Calculated properties

Crystal; Case; Functional; Remark; Result
amorphous InGaZnO4 (cooled at 3 K/ps); "O atom (bonded to 1 In, 1 Ga and 1 Zn; 2.74 Å from the defect) at interstitial H (charge +1; as a hydroxyl; nearest metals In at 2.6 Å, Zn at 2.6 Å, In at 2.6 Å, Ga at 2.7 Å and Zn at 2.9 Å)"; HSE06 on r2SCAN geometries; "such values missed their lab check; a learned potential made the glass; includes a lasting rearrangement of the glass"; quadrupole coupling C_Q of ¹⁷O 5.16 MHz
reaction Ru(acac)* + O* → Ru(CH3C(O)CHC(CH2)O)* + OH* on Ru(10-11); acac: acetylacetonate; r2SCAN+rVV10//rev-vdW-DF2; "the same calculation in rev-vdW-DF2 missed its lab check; close to its periodic image, so may depend on the cell's size; the barrier may be too low, as DFT didn't follow the whole path"; activation barrier from the separately adsorbed reactants 1.16 eV
amorphous SiO2 with 4.1×10¹⁴ OH/cm²; "reaction [C11H19O2]* + Hf(NMe2)4 → NMe2* + [C11H19O2]Hf(NMe2)3 (Hf(NMe2)4 = tetrakis(dimethylamido)hafnium) at a full inhibitor layer of 2,2,6,6-tetramethyl-3,5-heptanedione (enol) (bound by Hthd + OH* → C11H19O2* + H2O; 1.4 per nm²), in-plane cell area 1.45 nm²"; HSE06-D3(BJ)//r2SCAN+rVV10; "not checked against measurements; a higher saddle may lie on the way; one patch of a glass that a learned potential made; the reference layer relaxed to a lower form; the slab has a lower form"; "transition-state energy (relative to the separated reactants) 2.57 eV; activation barrier (from the adsorbed state) 3.46 eV"
baddeleyite-type HfO2; Ti_Hf, -1 charge state, S = 1/2, symmetry close to C1; DD-PBE0 on HSE06 geometries; -; "net spin on all the Hf atoms 0.02 electrons; net spin on all the O atoms 0.08 electrons; net spin on all the Ti atoms 0.90 electrons"